First-principles data

* BiMgSc2O6 [R3]: r2SCAN bismuth 6s occupation number per atom 1.5, occupied Bi 6s band center relative to the valence band maximum -8.70 eV, bismuth 6p occupation number per atom 1.2, occupied Bi 6p band center relative to the valence band maximum -4.58 eV, scandium 3d occupation number per atom 1.2, occupied Sc 3d band center relative to the valence band maximum -3.43 eV
* Ni₂ZnSbO₆ [No. 146]: r²SCAN+U antimony 5p occupation number per atom 1.0, antimony 5p band centre (filled states only, Fermi level at zero) -5.60 eV, oxygen 2p occupation number per atom 5.1, oxygen 2p band centre (filled states only, Fermi level at zero) -3.67 eV
* Ta₃BC₂ [No. 139]: r2SCAN tantalum 5d occupation number per atom 3.7, tantalum 5d band centre (filled states only, Fermi level at zero) -4.64 eV, boron 2p occupation number per atom 2.6, boron 2p band centre (filled states only, Fermi level at zero) -3.73 eV, carbon 2p occupation number per atom 3.4, carbon 2p band centre (filled states only, Fermi level at zero) -4.81 eV
* W₂C [No. 58]: r2SCAN tungsten 5d occupation number per atom 4.9, tungsten 5d band centre (filled states only, Fermi level at zero) -3.96 eV, carbon 2p occupation number per atom 3.3, carbon 2p band centre (filled states only, Fermi level at zero) -6.27 eV
* HfUPbS₆ [No. 163]: r²SCAN+rVV10 hafnium 5d occupation number per atom 2.6, sulfur 3p occupation number per atom 4.4, occupied S 3p band center relative to the valence band maximum -2.60 eV
* In₂Zn₂Mg₇ [No. 12]: r2SCAN zinc 3d occupation number per atom 10, zinc 3d band centre (filled states only, Fermi level at zero) -7.65 eV, indium 5s occupation number per atom 1.6, indium 5s band centre (filled states only, Fermi level at zero) -5.57 eV, indium 5p occupation number per atom 3.2, indium 5p band centre (filled states only, Fermi level at zero) -2.96 eV
* Ag₃ScY₄ [No. 47]: r2SCAN yttrium 4d occupation number per atom 2.2, yttrium 4d band centre (filled states only, Fermi level at zero) -1.62 eV, scandium 3d occupation number per atom 1.7, scandium 3d band centre (filled states only, Fermi level at zero) -1.01 eV, silver 4d occupation number per atom 9.7, silver 4d band centre (filled states only, Fermi level at zero) -5.19 eV
* C₂H₂BNF₄ [No. 4]: r²SCAN+rVV10 carbon 2p occupation number per atom 2.6, occupied C 2p band center relative to the valence band maximum -4.11 eV, hydrogen 1s occupation number per atom 0.7, occupied H 1s band center relative to the valence band maximum -4.46 eV, boron 2p occupation number per atom 0.9, occupied B 2p band center relative to the valence band maximum -5.10 eV
* Sc4W2Al3C3 [C2/c]: r2SCAN carbon 2p occupation number per atom 3.3, carbon 2p band centre (filled states only, Fermi level at zero) -3.65 eV
* C₁₄H₁₆N₂O₃ [No. 2]: r²SCAN+rVV10 carbon 2p occupation number per atom 2.7, occupied C 2p band center relative to the valence band maximum -5.44 eV, hydrogen 1s occupation number per atom 0.7, occupied H 1s band center relative to the valence band maximum -5.70 eV, oxygen 2p occupation number per atom 4.3, occupied O 2p band center relative to the valence band maximum -4.59 eV
* TiNdGe [No. 129]: r2SCAN germanium 4p occupation number per atom 3.2, germanium 4p band centre (filled states only, Fermi level at zero) -2.16 eV
* Y2Ni4GeSi3 [P-4m2]: r2SCAN germanium 4p occupation number per atom 3.0, germanium 4p band centre (filled states only, Fermi level at zero) -4.12 eV, silicon 3p occupation number per atom 3.1, silicon 3p band centre (filled states only, Fermi level at zero) -3.57 eV
* NdTeF [No. 129]: r2SCAN neodymium 5d occupation number per atom 1.6, occupied Nd 5d band center relative to the valence band maximum -3.52 eV, tellurium 5s occupation number per atom 1.7, occupied Te 5s band center relative to the valence band maximum -10.54 eV, tellurium 5p occupation number per atom 4.5, occupied Te 5p band center relative to the valence band maximum -2.07 eV
* Al₂CoTa₃N [No. 227]: r2SCAN nitrogen 2p occupation number per atom 4.0, nitrogen 2p band centre (filled states only, Fermi level at zero) -6.65 eV
* Ga₃RhScY₂Ge₂ [No. 38]: r2SCAN gallium 4s occupation number per atom 1.1, gallium 4s band centre (filled states only, Fermi level at zero) -7.27 eV, gallium 4p occupation number per atom 2.2, gallium 4p band centre (filled states only, Fermi level at zero) -3.81 eV, germanium 4s occupation number per atom 1.3, germanium 4s band centre (filled states only, Fermi level at zero) -9.27 eV
* Sn₆Ru₄Y [No. 121]: r2SCAN tin 5p occupation number per atom 2.5, tin 5p band centre (filled states only, Fermi level at zero) -2.78 eV
* FeNF₂ [No. 12]: r²SCAN+U+rVV10 iron 3d occupation number per atom 6.1, occupied Fe 3d band center relative to the valence band maximum -3.34 eV, nitrogen 2p occupation number per atom 3.0, occupied N 2p band center relative to the valence band maximum -5.68 eV, fluorine 2p occupation number per atom 5.7, occupied F 2p band center relative to the valence band maximum -5.26 eV
* filled skutterudite Fe₄SmP₁₂: r2SCAN samarium 5d occupation number per atom 2.3, samarium 5d band centre (filled states only, Fermi level at zero) -4.28 eV, iron 3d occupation number per atom 7.1, iron 3d band centre (filled states only, Fermi level at zero) -1.39 eV, phosphorus 3p occupation number per atom 3.4, phosphorus 3p band centre (filled states only, Fermi level at zero) -3.93 eV
* Gd₂TeO₆ [No. 19]: r2SCAN tellurium 5p occupation number per atom 1.2, occupied Te 5p band center relative to the valence band maximum -4.89 eV, oxygen 2p occupation number per atom 4.9, occupied O 2p band center relative to the valence band maximum -1.90 eV
* FeRh3Sb8 [P2/m]: r2SCAN iron 3d occupation number per atom 6.8, iron 3d band centre (filled states only, Fermi level at zero) -2.48 eV, rhodium 4d occupation number per atom 8.4, rhodium 4d band centre (filled states only, Fermi level at zero) -2.86 eV, antimony 5s occupation number per atom 1.7, antimony 5s band centre (filled states only, Fermi level at zero) -9.48 eV
* LaAu4Sb [F-43m]: r2SCAN lanthanum 5d occupation number per atom 2.0, lanthanum 5d band centre (filled states only, Fermi level at zero) -3.78 eV, lanthanum 4f occupation number per atom 0.2, lanthanum 4f band centre (filled states only, Fermi level at zero) -2.43 eV, gold 5d occupation number per atom 9.7, gold 5d band centre (filled states only, Fermi level at zero) -4.79 eV
* AlSb₂Te₂BrCl₄ [No. 15]: r²SCAN+rVV10 tellurium 5p occupation number per atom 4.0, occupied Te 5p band center relative to the valence band maximum -2.46 eV, bromine 4p occupation number per atom 5.4, occupied Br 4p band center relative to the valence band maximum -2.46 eV, chlorine 3p occupation number per atom 5.5, occupied Cl 3p band center relative to the valence band maximum -2.87 eV
* Sr4Zn2GaSi5 [P-6m2]: r2SCAN silicon 3p occupation number per atom 3.6, silicon 3p band centre (filled states only, Fermi level at zero) -2.71 eV
* SrLu2Se4 [Pnma]: r²SCAN+rVV10 lutetium 5d occupation number per atom 1.9, lutetium 4f occupation number per atom 14, occupied Lu 4f band center relative to the valence band maximum -4.40 eV, selenium 4p occupation number per atom 4.9, occupied Se 4p band center relative to the valence band maximum -2.15 eV
* La₂OSeF₂ [No. 176]: r2SCAN selenium 4p occupation number per atom 4.7, occupied Se 4p band center relative to the valence band maximum -0.90 eV, fluorine 2p occupation number per atom 5.5, occupied F 2p band center relative to the valence band maximum -5.06 eV
* AuSr₂Ba [No. 160]: r2SCAN barium 5p occupation number per atom 6.0, barium 5p band centre (filled states only, Fermi level at zero) -14.80 eV, gold 5d occupation number per atom 9.9, gold 5d band centre (filled states only, Fermi level at zero) -4.80 eV
* Zn₂Cu₇Mg₃ [No. 166]: r2SCAN copper 3d occupation number per atom 9.8, copper 3d band centre (filled states only, Fermi level at zero) -3.19 eV, zinc 3d occupation number per atom 10, zinc 3d band centre (filled states only, Fermi level at zero) -7.71 eV
* ZnRhZrSc [No. 99]: r2SCAN zinc 3d occupation number per atom 9.9, zinc 3d band centre (filled states only, Fermi level at zero) -7.23 eV
* Ga₂Ni₄YLa₂ [No. 12]: r2SCAN lanthanum 5d occupation number per atom 2.4, lanthanum 5d band centre (filled states only, Fermi level at zero) -2.18 eV, lanthanum 4f occupation number per atom 0.2, lanthanum 4f band centre (filled states only, Fermi level at zero) -1.60 eV, yttrium 4d occupation number per atom 1.9, yttrium 4d band centre (filled states only, Fermi level at zero) -2.33 eV
* SrMn2As2 [I4/mmm]: r2SCAN manganese 3d occupation number per atom 5.6, occupied Mn 3d band center relative to the valence band maximum -3.18 eV, arsenic 4s occupation number per atom 1.7, occupied As 4s band center relative to the valence band maximum -11.10 eV, arsenic 4p occupation number per atom 4.5, occupied As 4p band center relative to the valence band maximum -2.97 eV
* NbWAl6 [P4/mmm]: r2SCAN niobium 4d occupation number per atom 4.8, niobium 4d band centre (filled states only, Fermi level at zero) -2.81 eV, tungsten 5d occupation number per atom 5.5, tungsten 5d band centre (filled states only, Fermi level at zero) -3.07 eV, aluminum 3p occupation number per atom 2.1, aluminum 3p band centre (filled states only, Fermi level at zero) -4.72 eV
* VLiCs₂S₄ [No. 70]: r²SCAN+rVV10 cesium 5p occupation number per atom 6.0, occupied Cs 5p band center relative to the valence band maximum -7.38 eV, vanadium 3d occupation number per atom 3.7, occupied V 3d band center relative to the valence band maximum -2.12 eV, sulfur 3p occupation number per atom 4.8, occupied S 3p band center relative to the valence band maximum -1.58 eV